Relaxed structures from a DFT study of atomic H adsorbed on Al/Rh-terminated RhAl(110) precovered with 8.9 O per nm²

They can include metastable forms and reference structures, such as a clean host or a free molecule. Learned potentials proposed many of the starting structures, and made any amorphous part.

A slab (Al32HO9Rh32), relaxed in rev-vdW-DF2 with the first 32 atoms held:
74
Lattice="10.3569 0 0 -3.4523 9.7646 0 0 0 22.5" pbc="T T F"
Rh 0.863 1.221 6
Al 3.452 1.221 6
Rh 6.042 1.221 6
Al 8.631 1.221 6
Al 0 3.662 6
Rh 2.589 3.662 6
Al 5.178 3.662 6
Rh 7.768 3.662 6
Rh -0.863 6.103 6
Al 1.726 6.103 6
Rh 4.315 6.103 6
Al 6.905 6.103 6
Al -1.726 8.544 6
Rh 0.863 8.544 6
Al 3.452 8.544 6
Rh 6.042 8.544 6
Al 0 0 8.114
Rh 2.589 0 8.114
Al 5.178 0 8.114
Rh 7.768 0 8.114
Rh -0.863 2.441 8.114
Al 1.726 2.441 8.114
Rh 4.315 2.441 8.114
Al 6.905 2.441 8.114
Al -1.726 4.882 8.114
Rh 0.863 4.882 8.114
Al 3.452 4.882 8.114
Rh 6.042 4.882 8.114
Rh -2.589 7.324 8.114
Al 0 7.324 8.114
Rh 2.589 7.324 8.114
Al 5.179 7.324 8.114
Rh 0.867 1.223 10.191
Al 3.463 1.207 10.213
Rh 6.038 1.241 10.162
Al 8.639 1.224 10.186
Al 0.023 3.668 10.205
Al 5.189 3.657 10.229
Rh 7.772 3.668 10.211
Rh -0.889 6.107 10.187
Al 1.722 6.105 10.208
Rh 4.325 6.085 10.174
Al 6.895 6.106 10.209
Al -1.731 8.543 10.228
Rh 0.826 8.546 10.199
Al 3.437 8.524 10.181
Rh 6.049 8.547 10.177
Rh 2.601 3.657 10.257
Rh 2.541 0.044 12.14
Rh -0.846 2.442 12.128
Rh 4.355 2.387 12.128
Rh 6.051 4.909 12.149
Rh 7.712 7.325 12.138
Rh 4.284 9.759 12.065
Rh 0.857 4.932 12.198
Rh 2.588 7.311 12.168
Al 6.9 2.417 12.594
Al 8.591 4.89 12.581
Al 6.814 9.73 12.594
Al 1.732 2.559 12.668
Al 0.026 7.48 12.653
Al 3.518 4.827 12.82
H 2.021 5.933 13.128
O -0.722 6.053 13.445
O 0.884 1.198 13.454
O 8 3.486 13.516
O 5.822 1.363 13.56
O 3.029 3.314 13.628
Al 4.743 7.522 13.648
O 6.302 8.322 13.586
O 4.779 5.763 13.692
O 0.379 8.88 13.722
Al 2.043 9.418 13.69
O 3.341 8.386 14.299

A slab (Al32HO9Rh32), relaxed in rev-vdW-DF2 with the first 32 atoms held:
74
Lattice="10.3569 0 0 -3.4523 9.7646 0 0 0 22.5" pbc="T T F"
Rh 0.863 1.221 6
Al 3.452 1.221 6
Rh 6.042 1.221 6
Al 8.631 1.221 6
Al 0 3.662 6
Rh 2.589 3.662 6
Al 5.178 3.662 6
Rh 7.768 3.662 6
Rh -0.863 6.103 6
Al 1.726 6.103 6
Rh 4.315 6.103 6
Al 6.905 6.103 6
Al -1.726 8.544 6
Rh 0.863 8.544 6
Al 3.452 8.544 6
Rh 6.042 8.544 6
Al 0 0 8.114
Rh 2.589 0 8.114
Al 5.178 0 8.114
Rh 7.768 0 8.114
Rh -0.863 2.441 8.114
Al 1.726 2.441 8.114
Rh 4.315 2.441 8.114
Al 6.905 2.441 8.114
Al -1.726 4.882 8.114
Rh 0.863 4.882 8.114
Al 3.452 4.882 8.114
Rh 6.042 4.882 8.114
Rh -2.589 7.324 8.114
Al 0 7.324 8.114
Rh 2.589 7.324 8.114
Al 5.179 7.324 8.114
Rh 0.867 1.228 10.211
Al 3.457 1.214 10.209
Rh 6.04 1.23 10.178
Al 8.629 1.231 10.187
Rh 2.601 3.64 10.186
Al -0.003 3.687 10.204
Al 5.179 3.658 10.228
Rh 7.768 3.668 10.191
Al 1.728 6.102 10.208
Rh 4.328 6.07 10.199
Al 6.886 6.109 10.214
Rh 0.841 8.548 10.173
Al 3.436 8.524 10.18
Rh 6.06 8.549 10.162
Al -1.736 8.554 10.229
Rh -0.873 6.114 10.256
Rh 2.61 0.018 12.149
Rh 4.334 2.393 12.138
Rh -0.869 2.46 12.126
Rh 6.098 4.852 12.142
Rh 7.703 7.345 12.128
Rh 4.319 9.734 12.065
Rh 0.912 4.894 12.197
Rh 2.577 7.319 12.168
Al 6.9 2.345 12.593
Al 1.744 2.407 12.579
Al 6.881 9.755 12.594
Al -1.619 4.931 12.665
Al 3.589 4.963 12.656
Al -0.071 7.367 12.819
H 1.476 6.319 13.129
O 2.497 3.777 13.443
O 0.619 1.383 13.516
O 7.751 3.667 13.453
O 5.742 1.397 13.588
O -1.335 6.404 13.628
O 6.248 8.386 13.56
O 4.794 5.761 13.722
Al 4.745 7.51 13.693
O 0.388 8.87 13.692
Al 2.058 9.425 13.65
O 3.339 8.389 14.3

A slab (Al32HO9Rh32), relaxed in rev-vdW-DF2 with the first 32 atoms held:
74
Lattice="10.3569 0 0 -3.4523 9.7646 0 0 0 22.5" pbc="T T F"
Rh 0.863 1.221 6
Al 3.452 1.221 6
Rh 6.042 1.221 6
Al 8.631 1.221 6
Al 0 3.662 6
Rh 2.589 3.662 6
Al 5.178 3.662 6
Rh 7.768 3.662 6
Rh -0.863 6.103 6
Al 1.726 6.103 6
Rh 4.315 6.103 6
Al 6.905 6.103 6
Al -1.726 8.544 6
Rh 0.863 8.544 6
Al 3.452 8.544 6
Rh 6.042 8.544 6
Al 0 0 8.114
Rh 2.589 0 8.114
Al 5.178 0 8.114
Rh 7.768 0 8.114
Rh -0.863 2.441 8.114
Al 1.726 2.441 8.114
Rh 4.315 2.441 8.114
Al 6.905 2.441 8.114
Al -1.726 4.882 8.114
Rh 0.863 4.882 8.114
Al 3.452 4.882 8.114
Rh 6.042 4.882 8.114
Rh -2.589 7.324 8.114
Al 0 7.324 8.114
Rh 2.589 7.324 8.114
Al 5.179 7.324 8.114
Al 3.498 8.511 10.145
Rh 0.864 1.22 10.213
Al 3.46 1.215 10.23
Al 8.635 1.224 10.183
Rh 6.019 1.264 10.184
Al 0.011 3.654 10.212
Rh 2.59 3.661 10.213
Al 5.185 3.661 10.236
Rh 7.757 3.681 10.206
Rh -0.885 6.106 10.206
Al 1.725 6.098 10.184
Rh 4.324 6.08 10.178
Al 6.902 6.105 10.213
Al -1.723 8.538 10.236
Rh 6.066 8.544 10.178
Rh 0.814 8.55 10.184
H 2.589 9.154 11.922
Rh 7.703 0.042 12.086
Rh 9.436 2.445 12.138
Rh 0.841 4.935 12.138
Rh 2.528 7.371 12.086
Rh 2.555 0.028 12.151
Rh 4.277 2.463 12.151
Rh 6.013 4.943 12.152
Rh 7.7 7.33 12.152
Al 1.645 2.498 12.603
Al 8.581 4.918 12.598
Al 6.787 2.387 12.692
Al 3.43 4.968 12.659
Al 0.011 7.452 12.693
Al 6.817 9.758 12.658
O 1.045 1.082 13.511
O 2.781 3.537 13.511
O 7.947 3.496 13.485
O -0.646 5.988 13.487
O 4.645 5.888 13.614
O 6.352 8.306 13.612
O 5.625 1.509 13.732
Al 4.724 7.644 13.697
O 0.451 8.841 13.732
Al 2.064 9.525 13.84
O 3.418 8.567 14.428

A slab (Al32HO9Rh32), relaxed in rev-vdW-DF2 with the first 32 atoms held:
74
Lattice="10.3569 0 0 -3.4523 9.7646 0 0 0 22.5" pbc="T T F"
Rh 0.863 1.221 6
Al 3.452 1.221 6
Rh 6.042 1.221 6
Al 8.631 1.221 6
Al 0 3.662 6
Rh 2.589 3.662 6
Al 5.178 3.662 6
Rh 7.768 3.662 6
Rh -0.863 6.103 6
Al 1.726 6.103 6
Rh 4.315 6.103 6
Al 6.905 6.103 6
Al -1.726 8.544 6
Rh 0.863 8.544 6
Al 3.452 8.544 6
Rh 6.042 8.544 6
Al 0 0 8.114
Rh 2.589 0 8.114
Al 5.178 0 8.114
Rh 7.768 0 8.114
Rh -0.863 2.441 8.114
Al 1.726 2.441 8.114
Rh 4.315 2.441 8.114
Al 6.905 2.441 8.114
Al -1.726 4.882 8.114
Rh 0.863 4.882 8.114
Al 3.452 4.882 8.114
Rh 6.042 4.882 8.114
Rh -2.589 7.324 8.114
Al 0 7.324 8.114
Rh 2.589 7.324 8.114
Al 5.179 7.324 8.114
Rh 0.875 1.189 10.141
Al 3.459 1.235 10.208
Rh 6.031 1.219 10.194
Al 8.618 1.214 10.182
Al 0.005 3.67 10.196
Rh 2.613 3.657 10.188
Al 5.191 3.658 10.226
Rh 7.767 3.654 10.203
Rh -0.868 6.13 10.162
Al 1.742 6.103 10.183
Rh 4.341 6.092 10.184
Al 6.919 6.096 10.212
Al -1.726 8.548 10.249
Al 3.448 8.533 10.203
Rh 6.04 8.542 10.23
Rh 0.853 8.555 10.278
Rh 7.721 0.023 12.115
Rh -0.823 2.412 12.072
Rh 0.845 4.921 12.096
Rh 6.066 4.895 12.14
Rh 2.638 7.254 12.116
Rh 2.549 0.153 12.223
Rh 4.307 2.437 12.151
Rh 7.775 7.288 12.168
Al 6.945 2.495 12.584
Al 3.392 4.788 12.64
Al 5.194 7.335 12.595
Al 6.855 9.681 12.565
Al -0.041 7.454 12.738
Al 1.581 9.684 12.802
O 0.846 1.24 13.39
O 6.2 1.097 13.452
O 4.419 5.991 13.476
O 7.515 3.848 13.619
O -1.22 6.399 13.59
O 1.396 8.083 13.603
O 5.709 8.747 13.563
H 3.287 0.048 13.67
Al 1.318 2.909 13.681
O 3.013 3.354 13.677
Al -1.282 4.637 13.682
O 0.136 3.945 14.443

A slab (Al32HO9Rh32), relaxed in rev-vdW-DF2 with the first 32 atoms held:
74
Lattice="10.3569 0 0 -3.4523 9.7646 0 0 0 22.5" pbc="T T F"
Rh 0.863 1.221 6
Al 3.452 1.221 6
Rh 6.042 1.221 6
Al 8.631 1.221 6
Al 0 3.662 6
Rh 2.589 3.662 6
Al 5.178 3.662 6
Rh 7.768 3.662 6
Rh -0.863 6.103 6
Al 1.726 6.103 6
Rh 4.315 6.103 6
Al 6.905 6.103 6
Al -1.726 8.544 6
Rh 0.863 8.544 6
Al 3.452 8.544 6
Rh 6.042 8.544 6
Al 0 0 8.114
Rh 2.589 0 8.114
Al 5.178 0 8.114
Rh 7.768 0 8.114
Rh -0.863 2.441 8.114
Al 1.726 2.441 8.114
Rh 4.315 2.441 8.114
Al 6.905 2.441 8.114
Al -1.726 4.882 8.114
Rh 0.863 4.882 8.114
Al 3.452 4.882 8.114
Rh 6.042 4.882 8.114
Rh -2.589 7.324 8.114
Al 0 7.324 8.114
Rh 2.589 7.324 8.114
Al 5.179 7.324 8.114
Rh 0.888 1.216 10.187
Al 3.46 1.218 10.208
Rh 6.03 1.24 10.172
Al 8.633 1.22 10.207
Al -0.025 3.655 10.205
Rh 2.582 3.655 10.213
Al 5.166 3.668 10.229
Rh -0.869 6.101 10.19
Al 1.716 6.1 10.186
Rh 4.317 6.084 10.159
Al 6.894 6.118 10.212
Al -1.721 8.545 10.228
Rh 0.856 8.54 10.179
Rh 6.077 8.543 10.2
Al 3.466 8.566 10.184
Rh 7.753 3.667 10.258
Rh 4.305 2.414 12.149
Rh 0.843 4.882 12.126
Rh 5.997 4.941 12.126
Rh -2.54 7.279 12.142
Rh 2.623 7.324 12.066
Rh -0.808 9.763 12.139
Rh 7.771 0.017 12.168
Rh 9.497 2.392 12.198
Al 1.763 2.435 12.581
Al 3.451 4.897 12.59
Al 0.091 7.362 12.589
Al 8.619 4.765 12.668
Al 6.879 9.608 12.654
Al 6.841 2.503 12.821
H 8.338 1.395 13.133
O 0.719 1.271 13.444
O -0.857 6.109 13.45
O 2.351 3.838 13.52
O 4.512 5.979 13.545
O 7.321 4.017 13.633
O 0.607 8.764 13.587
Al 2.163 9.569 13.65
O 5.577 1.563 13.688
Al 4.859 7.683 13.69
O 6.529 8.204 13.722
O 3.569 8.72 14.305

A slab (Al32O9Rh32), relaxed in rev-vdW-DF2 with the first 32 atoms held:
73
Lattice="10.3569 0 0 -3.4523 9.7646 0 0 0 22.5" pbc="T T F"
Rh 0.863 1.221 6
Al 3.452 1.221 6
Rh 6.042 1.221 6
Al 8.631 1.221 6
Al 0 3.662 6
Rh 2.589 3.662 6
Al 5.178 3.662 6
Rh 7.768 3.662 6
Rh -0.863 6.103 6
Al 1.726 6.103 6
Rh 4.315 6.103 6
Al 6.905 6.103 6
Al -1.726 8.544 6
Rh 0.863 8.544 6
Al 3.452 8.544 6
Rh 6.042 8.544 6
Al 0 0 8.114
Rh 2.589 0 8.114
Al 5.178 0 8.114
Rh 7.768 0 8.114
Rh -0.863 2.441 8.114
Al 1.726 2.441 8.114
Rh 4.315 2.441 8.114
Al 6.905 2.441 8.114
Al -1.726 4.882 8.114
Rh 0.863 4.882 8.114
Al 3.452 4.882 8.114
Rh 6.042 4.882 8.114
Rh -2.589 7.324 8.114
Al 0 7.324 8.114
Rh 2.589 7.324 8.114
Al 5.179 7.324 8.114
Rh 0.869 1.233 10.22
Al 3.458 1.218 10.212
Rh 6.056 1.219 10.193
Al 8.634 1.228 10.185
Rh 2.604 3.641 10.196
Al -0.002 3.686 10.209
Al 5.18 3.652 10.232
Rh 7.771 3.666 10.19
Rh -0.874 6.118 10.239
Al 1.718 6.105 10.2
Rh 4.329 6.067 10.191
Al 6.884 6.105 10.217
Rh 0.836 8.548 10.165
Al 3.44 8.527 10.194
Rh 6.061 8.543 10.155
Al -1.738 8.558 10.23
Rh 9.484 2.448 12.123
Rh 0.901 4.893 12.148
Rh 6.089 4.851 12.148
Rh 2.586 7.318 12.12
Rh 7.717 7.335 12.127
Rh 4.37 9.715 12.075
Rh 2.624 0.014 12.154
Rh 4.338 2.384 12.152
Al 0.048 0.005 12.583
Al 6.897 2.322 12.588
Al 1.747 2.416 12.606
Al -1.65 4.91 12.608
Al 3.562 4.975 12.653
Al 0.023 7.314 12.735
O 7.836 3.586 13.444
O 2.414 3.853 13.445
O 0.601 1.411 13.539
O 6.101 8.478 13.485
O 5.752 1.37 13.595
O -1.224 6.345 13.576
O 0.394 8.831 13.642
Al 2.059 9.399 13.646
O 4.799 5.743 13.716
Al 4.667 7.492 13.669
O 3.226 8.269 14.33
